Crystal	Symmetry	Case	Functional	Remark	Result
Au7 Mn1	I4/mmm	-	HISS	-	near-Fermi-level density of states (DOS, window half-width ≈ 0.4 eV) 0.246 states/eV per atom; maximum site-projected spin moment 4.687 μ_B
Ca2 Pt3 Si4 Ti1	P-4m2	neutral silicon self-interstitial (Si_i), 30-atom supercell, elemental reference states	r2SCAN+D3(BJ)-ATM	-	formation energy E_f 1.83 eV
Cu4 Ir1 Ta1	F-43m	-	r2SCAN meta-GGA	-	a 6.712 Å
Al8 Mn5	R3m	substitutional iron on the aluminum site (FeAl) (next to 9 Al and 3 Mn), sublattice concentration 1/16	DFT (PBEsol)	-	substitutional energy -1.51 eV
Al3 Ge1 Ir1 Sn1 Y3	P3	neutral yttrium vacancy (VY), supercell size: 27 atoms	r2SCAN meta-GGA	-	near-Fermi-level density of states (DOS, window half-width ≈ 0.4 eV) 0.231 states/eV per atom
Al4 La1 Pd2 Si1	P4/nmm	-	OFR2	-	near-Fermi-level density of states (DOS, window half-width ≈ 0.4 eV) 0.356 states/eV per atom
Ba1 Ni4 O8	R-3m	-	r2SCAN+rVV10	-	near-Fermi-level density of states (DOS, window half-width ≈ 0.4 eV) 0.382 states/eV per atom; spin polarization around the Fermi energy 12.69 %; maximum site-projected spin moment 1.630 μ_B
Y2AuZn	P4/mmm	Ag substituting for Au, 1 in 8	rev-vdW-DF2	-	near-Fermi-level density of states (DOS, window half-width ≈ 0.4 eV) 0.765 states/eV per atom
ordered Zn0.25Mg0.75S	Fmm2	-	GW (G0W0@HSE06)	-	calculated electronic band gap 5.05 eV
Br6 In1 Rh1	C2	isolated sheet, 1L nanosheet	r2SCAN+D3(BJ)	-	conduction band minimum below the vacuum level 4.73 eV
Ge2 N4 Zr1	R3m	substitutional gallium on the germanium site (GaGe) (3-fold site), sublattice concentration 1/8	HSE06 hybrid DFT	doubtful: the moment doesn't fit the electron count, so bands are partly filled on this k-mesh	calculated widest band gap in the vicinity of the Fermi level 2.235 eV; calculated energy gap between occupied and unoccupied states 0.000 eV; total spin magnetic moment of the cell 0.750 μ_B; maximum site-projected spin moment 0.059 μ_B
Mo10 Nb5 Zr1	I4_1/amd	pair in the far arrangement	MS0	-	near-Fermi-level density of states (DOS, window half-width ≈ 0.4 eV) 0.628 states/eV per atom